| Crystal | Space group | System | Functional | Result |
|---|---|---|---|---|
| AlTeBr | Pnnm, orthorhombic | - | r2SCAN+rVV10 | shear modulus 11 GPa; modulus of elasticity in tension 28 GPa |
| Zr6C3O2 | C2/m, monoclinic | (001) face | the study of adsorption in BEEF-vdW (on RPBE's structures) | σ_BEEF-vdW(ΔE_ads(H)) 0.10 eV |